Calculated properties

crystal & space group & system & method & maximum principal long-wavelength index of refraction & E0 (Wemple-DiDomenico model) [eV] \\
\hline
orthorhombic Al5Sb3Te3 & Pmm2 & - & r²SCAN+rVV10 with the gap of HSE06, with independent particles & 2.91 & 4.6 \\
orthorhombic AsCuSe2 & Pnma & - & r²SCAN with the gap of HSE06, with independent particles & 4.26 & 2.5 \\
orthorhombic InScTe3 & Cmc21 & - & r²SCAN with the gap of HSE06, with independent particles & 3.12 & 3.4 \\
Dion–Jacobson rubidium calcium niobate & - & - & r²SCAN with the gap of HSE06, with independent particles & 2.04 & 8.8 \\
half-Heusler BiLiMg & - & gap: G0W0 & r²SCAN+rVV10 with the gap of G₀W₀@r²SCAN, with independent particles & 3.03 & 3.8 \\
tetragonal TlInTe2 & I4/mcm & - & r²SCAN+rVV10 with the gap of HSE06, with independent particles & 3.45 & 3.6 \\
magnesium aluminate spinel & Fd-3m & gap: G0W0 & r²SCAN with the gap of G₀W₀@r²SCAN, with independent particles & 1.62 & 15.9 \\
tetragonal BeTe4Zn3 & I-42m & - & r²SCAN with the gap of HSE06, with independent particles & 2.70 & 5.3 \\